First-principles data

When the aqueous cleavage of the Si-N bond of Si(OSi(OH)3)(OH)2-NHSiH3 (a cluster model of nitride with silica on it) by HF with HCl (3 further explicit waters, etchant at 1 mol/L, its parts already together, associative path) is calculated with ωB97M-V/SMD//B3LYP-D4 (remark: this method missed its lab check; ωB97M-V's Si-N barriers are far below those from measured etch rates), the gas-phase electronic part of the Gibbs energy barrier at 25 °C is 30.9 kJ/mol, the continuum solvation part of the Gibbs energy barrier at 25 °C is -3.5 kJ/mol, the zero-point part of the Gibbs energy barrier at 25 °C is -6.4 kJ/mol, the thermal enthalpy part of the Gibbs energy barrier at 25 °C is 0.2 kJ/mol and the entropic (-TΔS) part of the Gibbs energy barrier at 25 °C is -0.2 kJ/mol. When F⁻-induced Si-Ge bond rupture with NH₄⁺ present in the Si(GeH₃)₃-GeH₃ cluster model of SiGe in aqueous media (1 M pre-complexed etchant, +3 explicit H2O, associative route) is calculated with ωB97M-V/SMD//B3LYP-D4 (remark: this method missed its lab check; ωB97M-V's barriers for Ge and SiGe are far above those from measured etch rates), the gas-phase electronic part of the Gibbs energy barrier at 25 °C is 51.2 kJ/mol, the continuum solvation part of the Gibbs energy barrier at 25 °C is 23.7 kJ/mol, the zero-point part of the Gibbs energy barrier at 25 °C is -11.3 kJ/mol, the thermal enthalpy part of the Gibbs energy barrier at 25 °C is -0.5 kJ/mol and the entropic (-TΔS) part of the Gibbs energy barrier at 25 °C is 57.4 kJ/mol. When hydrolysis of the Al–N bond in the AlN cluster model Al(OH)₂(H₂O)-NHAl(OH)₂(H₂O) by H2O in aqueous solution (microsolvated by 3 additional waters, hydrolysis in pure water) is calculated with ωB97M-V/SMD//B3LYP-D4 (remark: this method missed its lab check; the metal has fewer neighbors than in many solids, so may react far more easily than its film; the metal may hold too few waters; ωB97M-V's barriers on metals are below measured ones; forms with a further bridge, which can be much lower, were left out), the gas-phase electronic part of the Gibbs energy barrier at 25 °C is 27.3 kJ/mol, the continuum solvation part of the Gibbs energy barrier at 25 °C is 31.1 kJ/mol, the thermal enthalpy part of the Gibbs energy barrier at 25 °C is -3.4 kJ/mol and the entropic (-TΔS) part of the Gibbs energy barrier at 25 °C is 7.6 kJ/mol. We ran ωB97M-V/SMD//B3LYP-D4 on the aqueous cleavage of the Hf-O bond of Hf(OH)3-OTi(OH)3 (a cluster model of doped or mixed HfO2) by HF with H3O⁺ (3 further explicit waters, etchant at 1 mol/L, its parts already together, a path on which the metal first binds the new group) (remark: this method missed its lab check; the metal has fewer neighbors than in many solids, so may react far more easily than its film; the metal may hold too few waters; ωB97M-V's barriers on metals are below measured ones; forms with a further bridge, which can be much lower, were left out) and found that its gas-phase electronic part of the Gibbs energy barrier at 25 °C is 80.1 kJ/mol, its continuum solvation part of the Gibbs energy barrier at 25 °C is -8.2 kJ/mol, its zero-point part of the Gibbs energy barrier at 25 °C is -3.7 kJ/mol, its thermal enthalpy part of the Gibbs energy barrier at 25 °C is -1.9 kJ/mol and its entropic (-TΔS) part of the Gibbs energy barrier at 25 °C is 4.1 kJ/mol. We ran ωB97M-V/SMD//B3LYP-D4 on In-Sb bond breaking by HBr(aq) in InSb modeled as an In(OH)₂(H₂O)-SbH₂ cluster (extra explicit H2O: 3, etchant: 1 mol/L, preassociated, pathway: metal binds incoming ligand first) (remark: this method missed its lab check; the metal has fewer neighbors than in many solids, so may react far more easily than its film; the metal may hold too few waters; ωB97M-V's barriers on metals are below measured ones) and found that its gas-phase electronic part of the Gibbs energy barrier at 25 °C is 180.1 kJ/mol, its continuum solvation part of the Gibbs energy barrier at 25 °C is -41.4 kJ/mol, its zero-point part of the Gibbs energy barrier at 25 °C is -12.3 kJ/mol, its thermal enthalpy part of the Gibbs energy barrier at 25 °C is -3.9 kJ/mol and its entropic (-TΔS) part of the Gibbs energy barrier at 25 °C is 10.7 kJ/mol. We ran ωB97M-V/SMD//B3LYP-D4 on the aqueous oxidation of the Si-Si bond of SiF2-Si on an edge of a ten-atom cage cut from silicon and capped with H, as on a (100) face (a cluster model of silicon) by peracetic acid with HF (3 further explicit waters, etchant at 1 mol/L, its parts already together, multistep oxidation) (remark: this method missed its lab check) and found that its gas-phase electronic part of the Gibbs energy barrier at 25 °C is -0.1 kJ/mol, its continuum solvation part of the Gibbs energy barrier at 25 °C is -2.9 kJ/mol, its zero-point part of the Gibbs energy barrier at 25 °C is 0.5 kJ/mol, its thermal enthalpy part of the Gibbs energy barrier at 25 °C is -1.1 kJ/mol and its entropic (-TΔS) part of the Gibbs energy barrier at 25 °C is 61.3 kJ/mol. When Si-O bond breaking by H₃PO₄(aq) in SiO₂ modeled as a Si(OSiH₃)(OH)₂-OSiH₃ cluster (plus 2 explicit H2O, etchant conc. 1 M, proceeding associatively) is calculated with ωB97M-V/SMD//B3LYP-D4 (remark: this method missed its lab check), the gas-phase electronic part of the Gibbs energy barrier at 25 °C is -25.3 kJ/mol, the continuum solvation part of the Gibbs energy barrier at 25 °C is 26.4 kJ/mol, the zero-point part of the Gibbs energy barrier at 25 °C is 5.6 kJ/mol, the thermal enthalpy part of the Gibbs energy barrier at 25 °C is -4.0 kJ/mol and the entropic (-TΔS) part of the Gibbs energy barrier at 25 °C is 64.8 kJ/mol. We ran ωB97M-V/SMD//B3LYP-D4 on the aqueous cleavage of the Si-N bond of Si(OPO(OH)2)(OH)2-NHSiH3 (a cluster model of nitride in phosphoric acid) by H3PO4 with H3O⁺ (1 M pre-complexed etchant, +3 explicit H2O, associative route) (remark: this method missed its lab check; ωB97M-V's Si-N barriers are far below those from measured etch rates) and found that its gas-phase electronic part of the Gibbs energy barrier at 25 °C is 136.0 kJ/mol, its continuum solvation part of the Gibbs energy barrier at 25 °C is -100.1 kJ/mol, its zero-point part of the Gibbs energy barrier at 25 °C is -6.9 kJ/mol, its thermal enthalpy part of the Gibbs energy barrier at 25 °C is 0.0 kJ/mol and its entropic (-TΔS) part of the Gibbs energy barrier at 25 °C is -0.3 kJ/mol. We ran ωB97M-V/SMD//B3LYP-D4 on acid-assisted Si–H hydrolysis of Si(OH)₃-H in water (acid: H₃O⁺) (plus 3 explicit H2O, etchant conc. 1 M, proceeding associatively) (remark: this method missed its lab check; probably too high, as the hydronium must stay beside the bond) and found that its gas-phase electronic part of the Gibbs energy barrier at 25 °C is 37.0 kJ/mol, its continuum solvation part of the Gibbs energy barrier at 25 °C is 26.3 kJ/mol, its zero-point part of the Gibbs energy barrier at 25 °C is 3.9 kJ/mol, its thermal enthalpy part of the Gibbs energy barrier at 25 °C is -3.8 kJ/mol and its entropic (-TΔS) part of the Gibbs energy barrier at 25 °C is 57.6 kJ/mol. When the aqueous cleavage of the Si-N bond of Si(NH2)(OH)2-NHSiH3 (a cluster model of silicon nitride) by HF2⁻ with NH4⁺ (3 further explicit waters, etchant at 1 mol/L, its parts already together, associative path) is calculated with ωB97M-V/SMD//B3LYP-D4 (remark: this method missed its lab check; probably overstates the barrier, as another protonated group would leave first; ωB97M-V's Si-N barriers are far below those from measured etch rates), the gas-phase electronic part of the Gibbs energy barrier at 25 °C is 89.0 kJ/mol, the continuum solvation part of the Gibbs energy barrier at 25 °C is -29.6 kJ/mol, the zero-point part of the Gibbs energy barrier at 25 °C is -9.2 kJ/mol, the thermal enthalpy part of the Gibbs energy barrier at 25 °C is -2.6 kJ/mol and the entropic (-TΔS) part of the Gibbs energy barrier at 25 °C is 4.7 kJ/mol. We ran ωB97M-V/SMD//B3LYP-D4 on the aqueous oxidation of the Si-Si bond of SiH2-SiH2 in the ring SiH2(SiH2)5 (a cluster model of amorphous silicon) by H2O2 (3 more waters included explicitly, 1 mol dm⁻³ etchant, oxidation proceeds stepwise) (remark: this method missed its lab check) and found that its gas-phase electronic part of the Gibbs energy barrier at 25 °C is 76.4 kJ/mol, its continuum solvation part of the Gibbs energy barrier at 25 °C is 3.7 kJ/mol, its zero-point part of the Gibbs energy barrier at 25 °C is -3.4 kJ/mol, its thermal enthalpy part of the Gibbs energy barrier at 25 °C is 0.6 kJ/mol and its entropic (-TΔS) part of the Gibbs energy barrier at 25 °C is 51.5 kJ/mol. When F⁻-induced Si–N bond scission in the SiCN model cluster SiF₃-N(CH₃)SiH₃ in water (plus 3 explicit H2O, etchant conc. 1 M, proceeding associatively) is calculated with ωB97M-V/SMD//B3LYP-D4 (remark: this method missed its lab check; ωB97M-V's Si-N barriers are far below those from measured etch rates), the gas-phase electronic part of the Gibbs energy barrier at 25 °C is 59.9 kJ/mol, the continuum solvation part of the Gibbs energy barrier at 25 °C is -24.3 kJ/mol, the zero-point part of the Gibbs energy barrier at 25 °C is -8.4 kJ/mol, the thermal enthalpy part of the Gibbs energy barrier at 25 °C is -6.2 kJ/mol and the entropic (-TΔS) part of the Gibbs energy barrier at 25 °C is 15.4 kJ/mol. When the wet-chemical step in which aqueous HF₂⁻ breaks the Si-Cl bond on post-halogen-etch silicon (modeled as the cluster Si(SiH₃)₃-Cl) (plus 6 explicit H2O, etchant conc. 1 M, proceeding associatively) is calculated with ωB97M-V/SMD//B3LYP-D4 (remark: this method missed its lab check; rough, as its top isn't a saddle), the gas-phase electronic part of the Gibbs energy barrier at 25 °C is -39.6 kJ/mol, the continuum solvation part of the Gibbs energy barrier at 25 °C is 20.1 kJ/mol, the zero-point part of the Gibbs energy barrier at 25 °C is 9.6 kJ/mol, the thermal enthalpy part of the Gibbs energy barrier at 25 °C is -0.9 kJ/mol and the entropic (-TΔS) part of the Gibbs energy barrier at 25 °C is 55.7 kJ/mol. When Si-O bond rupture in the Si(CH₂CH₂CF₃)(OH)₂-OSiH₃ model cluster by HF₂⁻(aq), representing a low-k film or a silane monolayer (plus 3 explicit H2O, etchant conc. 1 M, proceeding associatively) is calculated with ωB97M-V/SMD//B3LYP-D4 (remark: this method missed its lab check), the gas-phase electronic part of the Gibbs energy barrier at 25 °C is -103.8 kJ/mol, the continuum solvation part of the Gibbs energy barrier at 25 °C is 84.0 kJ/mol, the zero-point part of the Gibbs energy barrier at 25 °C is 14.3 kJ/mol, the thermal enthalpy part of the Gibbs energy barrier at 25 °C is -0.6 kJ/mol and the entropic (-TΔS) part of the Gibbs energy barrier at 25 °C is 58.2 kJ/mol. When the aqueous cleavage of the Ge-Si bond of GeH2(SiH3)-SiH3 (a cluster model of SiGe) by HF (1 further explicit water, etchant at 1 mol/L, direct path with no adduct) is calculated with ωB97M-V/SMD//B3LYP-D4 (remark: this method missed its lab check; a lower path may exist; ωB97M-V's barriers for Ge and SiGe are far above those from measured etch rates), the gas-phase electronic part of the Gibbs energy barrier at 25 °C is 234.1 kJ/mol, the continuum solvation part of the Gibbs energy barrier at 25 °C is -34.0 kJ/mol, the zero-point part of the Gibbs energy barrier at 25 °C is 2.7 kJ/mol, the thermal enthalpy part of the Gibbs energy barrier at 25 °C is -0.3 kJ/mol and the entropic (-TΔS) part of the Gibbs energy barrier at 25 °C is 42.6 kJ/mol. We ran ωB97M-V/SMD//B3LYP-D4 on Si nitride Si-N bond cleavage by NH₂O⁻ (Si(NH₂)₂F-NHSiH₃ cluster, aqueous phase) (plus 3 explicit H2O, etchant conc. 1 M, proceeding associatively) (remark: this method missed its lab check; ωB97M-V's Si-N barriers are far below those from measured etch rates) and found that its gas-phase electronic part of the Gibbs energy barrier at 25 °C is 74.0 kJ/mol, its continuum solvation part of the Gibbs energy barrier at 25 °C is 2.9 kJ/mol, its zero-point part of the Gibbs energy barrier at 25 °C is -12.1 kJ/mol, its thermal enthalpy part of the Gibbs energy barrier at 25 °C is 1.7 kJ/mol and its entropic (-TΔS) part of the Gibbs energy barrier at 25 °C is -4.8 kJ/mol. We ran ωB97M-V/SMD//B3LYP-D4 on the aqueous cleavage of the Si-O bond of Si(CH3)(OH)2-OH (a cluster model of a low-k organosilicate) by OH⁻ (plus 3 explicit H2O, etchant conc. 1 M, proceeding associatively) (remark: this method missed its lab check) and found that its gas-phase electronic part of the Gibbs energy barrier at 25 °C is -97.8 kJ/mol, its continuum solvation part of the Gibbs energy barrier at 25 °C is 71.7 kJ/mol, its zero-point part of the Gibbs energy barrier at 25 °C is 17.2 kJ/mol, its thermal enthalpy part of the Gibbs energy barrier at 25 °C is -4.8 kJ/mol and its entropic (-TΔS) part of the Gibbs energy barrier at 25 °C is 62.4 kJ/mol. When OH⁻-mediated Al–O bond scission in the Al₂O₃ model cluster AlCl₂(H₂O)-OAl(OH)₂(H₂O) in water (extra explicit H2O: 3, etchant: 1 mol/L, reaction type: hydrolysis) is calculated with ωB97M-V/SMD//B3LYP-D4 (remark: this method missed its lab check; the metal has fewer neighbors than in many solids, so may react far more easily than its film; the metal may hold too few waters; ωB97M-V's barriers on metals are below measured ones; forms with a further bridge, which can be much lower, were left out), the gas-phase electronic part of the Gibbs energy barrier at 25 °C is -21.3 kJ/mol, the continuum solvation part of the Gibbs energy barrier at 25 °C is 59.9 kJ/mol, the zero-point part of the Gibbs energy barrier at 25 °C is -6.8 kJ/mol, the thermal enthalpy part of the Gibbs energy barrier at 25 °C is -0.3 kJ/mol and the entropic (-TΔS) part of the Gibbs energy barrier at 25 °C is -1.7 kJ/mol. We ran ωB97M-V/SMD//B3LYP-D4 on the aqueous cleavage of the Ge-O bond of Ge(OH)3-OGe(OH)3 (a cluster model of GeO2) by oxalic acid (3 further explicit waters, etchant at 1 mol/L, associative path) (remark: this method missed its lab check) and found that its gas-phase electronic part of the Gibbs energy barrier at 25 °C is -21.2 kJ/mol, its continuum solvation part of the Gibbs energy barrier at 25 °C is -10.2 kJ/mol, its zero-point part of the Gibbs energy barrier at 25 °C is 17.1 kJ/mol, its thermal enthalpy part of the Gibbs energy barrier at 25 °C is -8.0 kJ/mol and its entropic (-TΔS) part of the Gibbs energy barrier at 25 °C is 76.3 kJ/mol. We ran ωB97M-V/SMD//B3LYP-D4 on Si-O bond breaking by H₃PO₄(aq) in SiO₂ modeled as a Si(OH)₃-OSi(OH)₂F cluster (plus 3 explicit H2O, etchant conc. 1 M, proceeding associatively) (remark: this method missed its lab check) and found that its gas-phase electronic part of the Gibbs energy barrier at 25 °C is -44.2 kJ/mol, its continuum solvation part of the Gibbs energy barrier at 25 °C is 40.0 kJ/mol, its zero-point part of the Gibbs energy barrier at 25 °C is 10.0 kJ/mol, its thermal enthalpy part of the Gibbs energy barrier at 25 °C is -8.6 kJ/mol and its entropic (-TΔS) part of the Gibbs energy barrier at 25 °C is 74.7 kJ/mol. When Si–Si bond oxidation by H₂SO₅ in water at a SiH₂-Si edge site of the H-capped Si10 cage cluster modeling Si(100) (3 additional explicit water molecules, 1 M preassociated etchant, single-step oxidation) is calculated with ωB97M-V/SMD//B3LYP-D4 (remark: this method missed its lab check), the gas-phase electronic part of the Gibbs energy barrier at 25 °C is 194.6 kJ/mol, the continuum solvation part of the Gibbs energy barrier at 25 °C is -103.2 kJ/mol, the zero-point part of the Gibbs energy barrier at 25 °C is -3.7 kJ/mol, the thermal enthalpy part of the Gibbs energy barrier at 25 °C is 1.5 kJ/mol and the entropic (-TΔS) part of the Gibbs energy barrier at 25 °C is 53.6 kJ/mol. We ran ωB97M-V/SMD//B3LYP-D4 on Si–N bond hydrolysis of the Si₃N₄ cluster model Si(NHSiH₃)₂(OH)–NHSiH₃ in water, assisted by CH₃COOH (plus 3 explicit H2O, etchant conc. 1 M, proceeding associatively) (remark: this method missed its lab check; ωB97M-V's Si-N barriers are far below those from measured etch rates) and found that its gas-phase electronic part of the Gibbs energy barrier at 25 °C is 22.3 kJ/mol, its continuum solvation part of the Gibbs energy barrier at 25 °C is -36.3 kJ/mol, its zero-point part of the Gibbs energy barrier at 25 °C is 14.0 kJ/mol, its thermal enthalpy part of the Gibbs energy barrier at 25 °C is -2.9 kJ/mol and its entropic (-TΔS) part of the Gibbs energy barrier at 25 °C is 62.9 kJ/mol. When the aqueous cleavage of the Si-Si bond of Si(SiH3)2F-SiH3 (a cluster model of silicon) by water (helped by H3PO4) (3 further explicit waters, etchant at 1 mol/L, associative path) is calculated with ωB97M-V/SMD//B3LYP-D4 (remark: this method missed its lab check), the gas-phase electronic part of the Gibbs energy barrier at 25 °C is 52.8 kJ/mol, the continuum solvation part of the Gibbs energy barrier at 25 °C is 9.1 kJ/mol, the zero-point part of the Gibbs energy barrier at 25 °C is -6.0 kJ/mol, the thermal enthalpy part of the Gibbs energy barrier at 25 °C is -0.9 kJ/mol and the entropic (-TΔS) part of the Gibbs energy barrier at 25 °C is 57.3 kJ/mol. We ran ωB97M-V/SMD//B3LYP-D4 on the aqueous cleavage of the Si-Ge bond of Si(OH)2-Ge on an edge of a ten-atom cage cut from silicon and capped with H, as on a (100) face, with Si elsewhere (a cluster model of SiGe) by HF2⁻ (3 further explicit waters, etchant at 1 mol/L, associative path) (remark: this method missed its lab check; ωB97M-V's barriers for Ge and SiGe are far above those from measured etch rates) and found that its gas-phase electronic part of the Gibbs energy barrier at 25 °C is -133.0 kJ/mol, its continuum solvation part of the Gibbs energy barrier at 25 °C is 105.1 kJ/mol, its zero-point part of the Gibbs energy barrier at 25 °C is 11.1 kJ/mol, its thermal enthalpy part of the Gibbs energy barrier at 25 °C is -1.0 kJ/mol and its entropic (-TΔS) part of the Gibbs energy barrier at 25 °C is 56.9 kJ/mol. We ran ωB97M-V/SMD//B3LYP-D4 on the aqueous cleavage of the Si-O bond of Si-OH at a bridgehead of the cage Si(OSiH2O)3SiH (a cluster model of SiO2) by acid hydrolysis with H3O⁺ (3 further explicit waters, etchant at 1 mol/L, associative path) (remark: this method missed its lab check; probably too high, as the hydronium must stay beside the bond) and found that its gas-phase electronic part of the Gibbs energy barrier at 25 °C is 11.7 kJ/mol, its continuum solvation part of the Gibbs energy barrier at 25 °C is -2.1 kJ/mol, its zero-point part of the Gibbs energy barrier at 25 °C is 12.0 kJ/mol, its thermal enthalpy part of the Gibbs energy barrier at 25 °C is -3.3 kJ/mol and its entropic (-TΔS) part of the Gibbs energy barrier at 25 °C is 65.2 kJ/mol. When the Si–O bond-breaking reaction of the SiO₂ model cluster Si(OSiH₃)₃-OSiH₃ with HF and H₃PO₄ in water (1 M pre-complexed etchant, +3 explicit H2O, associative route) is calculated with ωB97M-V/SMD//B3LYP-D4 (remark: this method missed its lab check), the gas-phase electronic part of the Gibbs energy barrier at 25 °C is -53.7 kJ/mol, the continuum solvation part of the Gibbs energy barrier at 25 °C is 39.9 kJ/mol, the zero-point part of the Gibbs energy barrier at 25 °C is 11.7 kJ/mol, the thermal enthalpy part of the Gibbs energy barrier at 25 °C is -6.4 kJ/mol and the entropic (-TΔS) part of the Gibbs energy barrier at 25 °C is 78.8 kJ/mol. When HF attack on the germanium model cluster Ge(GeH₃)(OH)₂-GeH₃ with Ge–Ge bond rupture in aqueous solution (adduct-free direct pathway, 1 M etchant, 2 added explicit waters) is calculated with ωB97M-V/SMD//B3LYP-D4 (remark: this method missed its lab check; ωB97M-V's barriers for Ge and SiGe are far above those from measured etch rates), the gas-phase electronic part of the Gibbs energy barrier at 25 °C is 110.2 kJ/mol, the continuum solvation part of the Gibbs energy barrier at 25 °C is -22.8 kJ/mol, the zero-point part of the Gibbs energy barrier at 25 °C is 1.2 kJ/mol, the thermal enthalpy part of the Gibbs energy barrier at 25 °C is -1.0 kJ/mol and the entropic (-TΔS) part of the Gibbs energy barrier at 25 °C is 50.1 kJ/mol. When the aqueous cleavage of the Mo-O bond of MoO2(OH)-OMoO2OH (a cluster model of MoO3) by H3PO4 (2 further explicit waters, etchant at 1 mol/L, a path on which the metal first binds the new group) is calculated with ωB97M-V/SMD//B3LYP-D4 (remark: this method missed its lab check; a lower path may exist; the metal has fewer neighbors than in many solids, so may react far more easily than its film; the metal may hold too few waters; ωB97M-V's barriers on metals are below measured ones; forms with a further bridge, which can be much lower, were left out), the gas-phase electronic part of the Gibbs energy barrier at 25 °C is 48.4 kJ/mol, the continuum solvation part of the Gibbs energy barrier at 25 °C is 3.9 kJ/mol, the zero-point part of the Gibbs energy barrier at 25 °C is -11.5 kJ/mol, the thermal enthalpy part of the Gibbs energy barrier at 25 °C is 2.7 kJ/mol and the entropic (-TΔS) part of the Gibbs energy barrier at 25 °C is -8.9 kJ/mol. We ran ωB97M-V/SMD//B3LYP-D4 on the reaction of HF₂⁻ with Si(OH)₃-C₆H₅ in water that breaks the Si-C bond (cluster model of an as-made or post-plasma low-k film) (plus 3 explicit H2O, etchant conc. 1 M, proceeding associatively) (remark: this method missed its lab check) and found that its gas-phase electronic part of the Gibbs energy barrier at 25 °C is 20.1 kJ/mol, its continuum solvation part of the Gibbs energy barrier at 25 °C is 39.8 kJ/mol, its zero-point part of the Gibbs energy barrier at 25 °C is 1.7 kJ/mol, its thermal enthalpy part of the Gibbs energy barrier at 25 °C is 1.5 kJ/mol and its entropic (-TΔS) part of the Gibbs energy barrier at 25 °C is 53.0 kJ/mol. We ran ωB97M-V/SMD//B3LYP-D4 on Si–Si bond scission by HF₂⁻ in water for the silicon model cluster SiH₂(SiH₃)–SiH₃ (etchant 1 mol dm⁻³, 1 additional explicit solvent water, associative mechanism) (remark: this method missed its lab check; with so few waters the barrier may be far off) and found that its gas-phase electronic part of the Gibbs energy barrier at 25 °C is 7.2 kJ/mol, its continuum solvation part of the Gibbs energy barrier at 25 °C is 68.3 kJ/mol, its zero-point part of the Gibbs energy barrier at 25 °C is -11.5 kJ/mol, its thermal enthalpy part of the Gibbs energy barrier at 25 °C is 1.1 kJ/mol and its entropic (-TΔS) part of the Gibbs energy barrier at 25 °C is 43.8 kJ/mol. We ran ωB97M-V/SMD//B3LYP-D4 on the aqueous cleavage of the Si-C bond of Si(OSiH3)2(OH)-CH3 (a cluster model of a low-k organosilicate) by F⁻ with NH4⁺ (3 further explicit waters, etchant at 1 mol/L, its parts already together, direct path with no adduct) (remark: this method missed its lab check) and found that its gas-phase electronic part of the Gibbs energy barrier at 25 °C is 73.1 kJ/mol, its continuum solvation part of the Gibbs energy barrier at 25 °C is 52.0 kJ/mol, its zero-point part of the Gibbs energy barrier at 25 °C is -4.7 kJ/mol, its thermal enthalpy part of the Gibbs energy barrier at 25 °C is 1.7 kJ/mol and its entropic (-TΔS) part of the Gibbs energy barrier at 25 °C is 53.5 kJ/mol. When the aqueous oxidation of the Ge-Ge bond of GeH3-GeH3 (a cluster model of germanium) by H2O2 with F⁻ (3 additional explicit water molecules, 1 M preassociated etchant, single-step oxidation) is calculated with ωB97M-V/SMD//B3LYP-D4 (remark: this method missed its lab check; ωB97M-V's barriers for Ge and SiGe are far above those from measured etch rates), the gas-phase electronic part of the Gibbs energy barrier at 25 °C is 69.3 kJ/mol, the continuum solvation part of the Gibbs energy barrier at 25 °C is 51.0 kJ/mol, the zero-point part of the Gibbs energy barrier at 25 °C is -3.1 kJ/mol, the thermal enthalpy part of the Gibbs energy barrier at 25 °C is 0.9 kJ/mol and the entropic (-TΔS) part of the Gibbs energy barrier at 25 °C is 46.5 kJ/mol.